Computed values

* alpha-cristobalite SiO2 (101) surface carrying 4.9 × 10¹⁴ single silanols/cm², band of the Mo-O stretch of O bonded to Mo and Si (mixed with the Si-O stretch of O bonded to Mo and Si; one mode per cell) at the reacting site after the step O-MoCl4* + NH3 → O-MoCl3(NH2)* + HCl (earlier: MoCl5 binds at O-H and loses Cl as HCl), 1.6 nm² cell: PBEsol (remark: the product may have lower forms) mean length of the bonds involved in the stretch 1.801 angstrom
* Si(OEt)4 adsorbed on Ru(0001), with a full layer of H in fcc hollows, coverage 0.99 per nm², intact: r2SCAN+rVV10 adsorbate net charge from Bader analysis -0.04 e, Φ(with adsorbate) − Φ(without adsorbate) -0.84 eV
* amorphous In-Ga-Zn oxide (In:Ga:Zn = 4:2:3), Zn atom (bonded to 5 O; 3.83 Å from the defect) at interstitial H (charge -1; as H on metal; nearest metals Zn at 1.6 Å, In at 1.9 Å, In at 2.4 Å, In at 3.1 Å and In at 3.2 Å): r2SCAN (remark: not checked against measurements; a learned potential made the glass; usually not the lowest form at this charge; includes a lasting rearrangement of the glass; without the cell's charged background, about 0.2 eV higher per unit of positive charge; with the core hole its sign may differ) Zn 1s BE shift (initial state only) vs. mean Zn BE of the defect-free film -0.17 eV, defect-induced initial-state shift in the Zn 1s binding energy of the same atom 0.12 eV
* Ti(N(CH3)2)(NH2) adsorbed on N/Ti-terminated TiN(100): RPBE//rev-vdW-DF2 (remark: the same calculation in rev-vdW-DF2 missed its lab check) ΔE_form (ref. Ti(s), CH4(g), NH3(g), H2(g)) 1.74 eV
* amorphous InGaZnO4, O atom (bonded to 1 In, 1 Ga and 1 Zn; to 2 In and 1 Ga without the defect; 3.33 Å from the defect) at interstitial H (charge -1; as a hydroxyl; nearest metals Ga at 2.4 Å, In at 2.6 Å, Ga at 2.7 Å, Zn at 2.8 Å and In at 3.3 Å): HSE06 on r2SCAN geometries (remark: such values missed their lab check; a learned potential made the glass; it may ionize in a larger cell; metals trap two of the electrons, and in HSE06 such forms are almost never as stable as charge +1) ¹⁷O quadrupole coupling constant (C_Q) 3.50 MHz
* dipolar dissociation (DD) channel e⁻ + SeOBr → Br⁻ + [SeO]⁺ + e⁻ (gas phase): B2GP-PLYP-D3(BJ)//ωB97X-D3(BJ) (remark: not checked against measurements) reaction threshold energy from thermochemistry at 0 K 8.33 eV
* B(AsH3) + Cl channel of gas-phase BCl(AsH3) dissociation: r2SCAN-D4//ωB97X-D3(BJ) (remark: not checked against measurements; the neutral has a lower form) bond dissociation energy at 0 K 4.85 eV
* Hf3Ir5B2 in No. 127, r2SCAN structure: LAK Fermi velocity averaged over the Fermi surface 8.41 ×10⁵ m/s
* gas-phase reaction TaCl4(OEt) → TaCl4(OH) + C2H4: PBE0-D3(BJ) (remark: not checked against measurements) enthalpy of activation, ΔH‡, at T = 298 K for one step 206.6 kJ mol⁻¹, Δ‡S (one step, 298 K, 1 bar) 4 J/(mol K)
* gaseous PH3, name: phosphine: ωB97M-V//ωB97X-D3(BJ) change in cation energy upon geometry optimization from the neutral structure -0.69 eV
* Cu substituting for Al at the Σ5 (310)[001] symmetric tilt grain boundary in CsCl-type NiAl, substituting for Al 1.3 Å from the boundary plane, one solute atom per 0.78 nm²: r2SCAN (remark: not checked against measurements) bulk-to-segregation-site energy difference for the solute, substitutional in bulk NiAl as reference (negative = exothermic segregation) -0.52 eV
* diamond cubic elemental silicon in No. 227, pair made of a substitutional Zn atom and a substitutional N atom (Zn_Si–N_Si), charge 0, spin 1/2, about Cs symmetry, nucleus: Si with 4 Si at 2.36 to 2.38 Å, 2.36 Å from the atom with the most spin, mean of 2 alike: PBEsol on HSE06 geometries (remark: the isotropic part lacks core polarization) A_iso(²⁹Si) -10.2 MHz, axial component b of the ²⁹Si hyperfine tensor (A∥ = a + 2b) -4.54 MHz
* monoclinic As2Se3 in P21/c, interstitial F: r2SCAN+rVV10 with HSE06 band edges (remark: a lower state may be missing) charge-state transition level (-/+) referenced to the VBM 0.65 eV, charge-state transition level (-/+) under the CBM 1.35 eV
* isolated neutral B–Ne diatomic system, lowest electronic state found, classical scattering by the repulsive part of the potential, by centre-of-mass energy: scalar-relativistic CCSD(T) (remark: not checked against measurements) MTCS at 100 eV 1.28 Å², MTCS at 300 eV 0.673 Å²
* monoclinic HfO2 in P21/c, vacancy of O next to a vacancy of O, charge -1, spin 1/2, on the O site with 4 Hf at a mean 2.20 Å and the O site with 4 Hf at a mean 2.20 Å, about Ci symmetry, nucleus: O with 3 Hf at 2.03 to 2.11 Å, 3.6 Å from the atom with the most spin, mean of 2 alike: r2SCAN on HSE06 geometries e²qQ/h for ¹⁷O 0.65 MHz, spin density integrated over the atom's Voronoi cell 0.033 electrons
* polar orthorhombic (Pca21) ZrO2 with La on 6.25% of the cation sites, Al on 6.25% of the cation sites and compensating vacancies on 3.12% of the O sites, stress-free, one quasi-random Zr28La2Al2O62 cell, single domain, axis 1 the long one and 3 along the polarization as counted from fluorite: r2SCAN (remark: not checked against measurements; the polar phase is strongly distorted) piezoelectric charge coefficient (d33) -2.0 pm/V, piezoelectric charge coefficient (d31) 5.8 pm/V, piezoelectric charge coefficient (d32) -9.5 pm/V, piezoelectric charge coefficient (d15) 0.9 pm/V, piezoelectric charge coefficient (d24) 20.7 pm/V, substrate-clamped piezoelectric response d33,f along c -3.52 pm/V
* Hf(OMe)4 adsorbed on Si0.5Ge0.5(100)-(2×1), with one H on each dimer atom, coverage 0.82 per nm², intact: r2SCAN+rVV10 (remark: one random arrangement of the alloy; at best metastable, as a reacted form is lower in r2SCAN+rVV10) adsorbate net charge from Bader analysis -0.04 e, adsorption-induced change in vacuum level, ΔE_vac -0.37 eV
* the aqueous equilibrium [MoO4]²⁻ + C6H6O ⇌ [MoO3(C6H5O)(OH)]²⁻, ligand, in any protonation state: phenolate: DLPNO-CCSD(T)/CBS//B3LYP-D4 plus ωB97M-V/SMD solvation with no outer waters (remark: not checked against measurements, and ωB97M-V/SMD's mean absolute error on binding constants is 8.1 log units) log_10 K (25 °C) -8.7
* the first intermediate in the aqueous cleavage of the Si-N bond of Si(NHSiH3)2F-NHSiH3 (a cluster model of silicon nitride) by water (helped by H3PO4), 3 further explicit waters, etchant at 1 mol/L, associative path; at this point: adduct: B3LYP-D4/C-PCM length of the Si–N bond to the leaving group 1.762 angstrom, internuclear separation R(Si–O) of the new bond 1.908 angstrom, angle between the newly formed bond and the leaving-group bond 87 degrees
* SiOCN glass (H atomic fraction 11%, model stoichiometry Si40O40N18C10H14), reaction Si-N + HCl → Si-Cl + H-N of one molecule with one Si-N bond, at one 1.81 Å bond picked as typical, with the attacked Si bonded to 2 O and 2 N, and the leaving N to 3 Si at angles of 106° and 127° to the bond: rev-vdW-DF2 on r2SCAN+rVV10 geometries (remark: the same calculation in r2SCAN+rVV10 missed its lab check on reaction energies; the glass is a bond-switching model) net reaction energy E_rxn (reference: molecule in vacuum and empty glass matrix, negative values favorable) 0.90 eV
* amorphous oxide of In and Zn in the atomic ratio 1:1, O atom (bonded to 2 In and 2 Zn at 1.95 to 2.17 Å), defect-free, quenched sample 2: r2SCAN (remark: such values missed their lab check; a learned potential made the glass) ¹⁷O quadrupole coupling constant (C_Q) 1.77 MHz, asymmetry parameter η of the electric field gradient tensor 0.52
* V_O near the a-ZrO2/a-Al2O3 interface, 1.7 Å into the amorphous ZrO2 from interface 2, at a site bonded to 1 Al + 2 Zr: HSE06 (remark: one site in one model; the glass itself may hold the carrier; includes a wider rearrangement of the stack; the carrier is trapped on other atoms nearby; not converged with the cell's size; this method missed its lab check) E_t − E_v (+1/0), a-ZrO2 4.89 eV, E_CBM(a-ZrO2) − ε(+1/0) 0.18 eV, E_t − E_v (+1/0), a-Al2O3 4.50 eV, E_CBM(a-Al2O3) − ε(+1/0) 0.94 eV
* the gas-phase dissociative ionization e⁻ + SnF4(PH3) → SnF4 + PH3⁺ + 2 e⁻: r2SCAN-D4//ωB97X-D3(BJ) (remark: not checked against measurements) reaction threshold energy from thermochemistry at 0 K 10.31 eV
* monoclinic zirconium(IV) oxide in No. 14, Zr interstitial (Zr_i), in its lowest form at each charge: DD-r2SCAN (remark: not checked against measurements) relaxation volume in charge state +2 with the Fermi level at the valence band maximum 15.4 Å^3, relaxation volume in charge state +2 with the Fermi level at the conduction band minimum 16.0 Å^3, strain derivative of the defect formation energy, dE_f/dε, for biaxial tension in the (001) plane, q = +2, E_F at the VBM -147 meV/%, strain derivative of the defect formation energy under uniaxial tension along [100], charge state +2, Fermi level at the VBM -5 meV/%